We ran DFT (r2SCAN) on a (11-20) thin film of Hf₂ZnN (~10 Å thick, indexed on the ordered crystal's axes) and found that its near-Fermi-level density of states (DOS, window half-width ≈ 0.2 eV) is 0.446 states/eV per atom.